compound, space group, case, theory, result, experiment
hexagonal CdTe, -, started as Cmc21, Stillinger-Weber (force field), Hill shear modulus 15.35 GPa; E_VRH 38.93 GPa; elastic tensor component C11 49.44 GPa; elastic tensor component C12 18.43 GPa; elastic tensor component C13 16.21 GPa; elastic tensor component C33 51.68 GPa, "CdTe (F-43m): shear modulus = 14 GPa (polycrystal, 298 K), Young's modulus = 36.5 GPa"
tetragonal In₃GaP₂As₂, P-4m2, -, PBEsol, Hill shear modulus 31.97 GPa; E_VRH 82.07 GPa; elastic tensor component C11 112.0 GPa; elastic tensor component C12 28.55 GPa; elastic tensor component C13 48.79 GPa, -